We ran r2SCAN on tetragonal BiZn4CsAs2 (P4/mmm, no. 123) and found that its lowest q = 0 optical phonon frequency ν_opt (minus sign if imaginary) is -41.55 1/cm.
We ran PBEsol on triclinic ScSnRbF6 (P1, no. 1) and found that its formation energy from the elements is -3.13 eV atom⁻¹.
When cubic InAlTi6N2 (Fm-3m, no. 225) is calculated with HISS, the V/N is 13.9 A^3/atom.
When tetragonal CuPdScGe2 (I-4m2, no. 119) is calculated with r2SCAN, the V/N is 16.4 A^3/atom.
When Ca2CdZnTe4 (I-4) is calculated with PBEsol, the Debye characteristic temperature from elastic data is 108.2 K.
We ran PBEsol on rhombohedral BiOsBa2O6 (R-3, no. 148) (remark: not the ground state) and found that its V/N is 15.1 A^3/atom.
We ran PET-OMat-S (machine-learned potential) on tetragonal GaAlNa2S4 (I-4, no. 82) and found that its bulk modulus K is 36 GPa.
We ran r2SCAN+rVV10 on rhombohedral InLiS2 (R-3m, no. 166) and found that its formation energy from the elements is -1.16 eV atom⁻¹.
We ran PBEsol on PdRuF6 (R-3) (-0.5% biaxial strain in the (0001) plane) and found that its lowest q = 0 optical phonon frequency ν_opt (minus sign if imaginary) is 132.5 1/cm.
When rhombohedral BiLi2CsBr6 (R-3, no. 148) (-1% (10-10) biaxial strain) is calculated with r2SCAN, the total energy per atom referenced to zero strain is 0.583 meV per atom and the average in-plane normal stress (+ tensile, − compressive) is -0.252 GPa.
We ran r2SCAN on orthorhombic Au2Cs3Br (Immm, no. 71) and found that its lowest q = 0 optical phonon frequency ν_opt (minus sign if imaginary) is 24.89 1/cm.
We ran PBEsol on cubic OsYNaH6 (F-43m, no. 216) (at 4 GPa) and found that its static εr is 10.9.